DFT results

a photodiode's simulation (drift-diffusion, with HSE06's gap and AMSET on r2SCAN's bands) run on wurtz-stannite AgCd2GaS4 finished: photodiode f_3dB = 20.86 GHz, bandwidth-efficiency product (BEP) = 18.78 GHz, photodiode saturation current density = 4820.0 A/cm², photodiode quantum efficiency (QE) at 470 nm = 90 %
a photodiode's simulation (drift-diffusion, with HSE06's gap and AMSET on r2SCAN's bands) run on cubic perovskite BaZrO3 (remark: for evenly absorbed light, since the calculation absorbs none) finished: photodiode f_3dB = 2.49 GHz, photodiode saturation current density = 3045.5 A/cm²
a photodiode's simulation (drift-diffusion, with HSE06's gap and carriers and r2SCAN+rVV10's spectrum) run on HfGeO4 (space group I41/a) (remark: for evenly absorbed light, since the calculation absorbs none) finished: photodiode f_3dB = 2.00 GHz, photodiode saturation current density = 1111.0 A/cm²
a photodiode's simulation (drift-diffusion, with HSE06's gap and carriers and r2SCAN+rVV10's spectrum) run on Ag2 Hg1 Se1 Si1 Te3 (space group P1), wavelength: 940, thickness: 600, diameter: 5, bias: 1.2, gap: HSE06, bands: hse06 (remark: for evenly absorbed light, since the calculation absorbs none) finished: photodiode f_3dB = 12.21 GHz, photodiode saturation current density = 4595.3 A/cm²
a photodiode's simulation (drift-diffusion from r2SCAN and HSE06, with an input set by hand) run on Bi1 Br1 Ca1 Se2 (space group C2/m), wavelength: 355, thickness: 2000, diameter: 80, bias: 5, gap: HSE06, bands: semilocal, electron mobility: 30 (remark: with an input set by hand) finished: photodiode f_3dB = 1.79 GHz, photodiode quantum efficiency (QE) at 355 nm = 100 %, bandwidth-efficiency product (BEP) = 1.79 GHz, photodiode saturation current density = 180.8 A/cm²
a photodiode's simulation (drift-diffusion, with HSE06's gap and AMSET on r2SCAN's bands) run on O8 Si1 Zr3 (space group I-42m) finished: photodiode f_3dB = 1.43 GHz, bandwidth-efficiency product (BEP) = 1.43 GHz, photodiode saturation current density = 459.7 A/cm², photodiode quantum efficiency (QE) at 193 nm = 100 %
a photodiode's simulation (drift-diffusion, with HSE06's gap and AMSET on r2SCAN's bands) run on ordered Mg0.25Hg0.25Zn0.5S (space group I-4), wavelength: 355, thickness: 2000, diameter: 50, bias: 3, gap: HSE06, bands: semilocal finished: photodiode f_3dB = 6.63 GHz, photodiode quantum efficiency (QE) at 355 nm = 100 %, bandwidth-efficiency product (BEP) = 6.63 GHz, photodiode saturation current density = 357.1 A/cm²
a photodiode's simulation (drift-diffusion from r2SCAN+rVV10 and HSE06, with an input set by hand) run on Ca1 Sb2 Te4 (space group R-3m), wavelength: 850, thickness: 1500, diameter: 30, bias: 3, gap: HSE06, bands: hse06, electron mobility: 120, hole mobility: 36 (remark: with an input set by hand) finished: photodiode f_3dB = 5.85 GHz, photodiode quantum efficiency (QE) at 850 nm = 100 %, bandwidth-efficiency product (BEP) = 5.85 GHz, photodiode saturation current density = 1171.0 A/cm²